Task: estimate the r²SCAN result for C14 MoBe₂.
Answer: mean Bader charge (Mo) -0.57 e

Task: estimate the r²SCAN result for kagome Fe₃Sn₂ in R3̄m, #166.
Answer: mean Bader charge (Fe) 0.02 e and mean Bader charge (Sn) -0.03 e